With RPBE, we obtain for P diffusion along the coincidence interface of Ru(0001) with O-terminated α-quartz SiO2(0001) (13:4 surface unit cells, twist angle 13.9°, in-plane strain in SiO<sub>2</sub> of -0.9% and -0.9%) (remark: the same calculation in r2SCAN missed its lab check; an idealized interface) an energy of P in the substitutional position above its ground-state configuration there of 0.34 eV, a substitutional phosphorus–ruthenium vacancy pair energy relative to the most stable phosphorus state there of 0.26 eV and a P interstitial(cy) energy relative to the P ground-state configuration there of 0.00 eV.